Calculated properties

interstitial O near the a-SiO2/a-InGaZnO4 interface, interface 1, 5.1 Å deep in a-InGaZnO4, charge +2 bonded to 1 O, charge 0 bonded to 1 Ga + 1 In + 1 Zn by HSE06 hybrid DFT (remark: one site in one model; a metastable level; includes a wider rearrangement of the stack; the defect moves or rebonds away from this site; its depth differs with its charge; this method missed its lab check) -> (+1/0) charge transition level above the a-InGaZnO4 VBM 1.45 eV, E_c − E(+1/0), amorphous InGaZnO4 1.18 eV, (+1/0) charge transition level above the a-SiO2 VBM 1.82 eV, E_c − E(+1/0), amorphous SiO2 5.66 eV
isolated (01-11)-oriented La2O3 film with 6 cation layers, taken from the hexagonal P-3m1 structure, Miller indices referred to a 3.9 × 3.9 × 6.1 Å cell, 2×1 surface cell, 8 H2O adsorbed per 55 Å² cell on each surface by r2SCAN+rVV10 (remark: not checked against measurements) -> excess energy over bulk hexagonal (P-3m1) and gas-phase H2O at 0 K -436.8 meV per cation
reaction Si2H6* → 2 SiH3* on Ni-terminated δ-Ni2Si(100) (axes b < a < c) precovered with 5.7 Cl per nm², surface cell area 1.05 nm² by RPBE//rev-vdW-DF2 (remark: not checked against measurements; the layer rearranges into a higher form than its reference, and a lower one may exist; it may split as it lands) -> Δ_rE for separately adsorbed species -0.76 eV
clean (111) surface of gold, surface Au atom (bonded to 9 Au, and to Cl of the adsorbate; level with the adsorbate-free surface's top heavy atom; one of 3 alike) beside the adsorbed product of the step SiH2Cl2 → SiH2Cl* + Cl*, areal coverage of 0.86 per square nanometer by r2SCAN+rVV10 (remark: the real surface's full reconstruction is left out; the product may have lower forms) -> minimum bond distance r_min(Au–Au) 2.80 angstrom, maximum bond distance r_max(Au–Au) 3.19 angstrom, d(Au–Cl_ads) 2.64 angstrom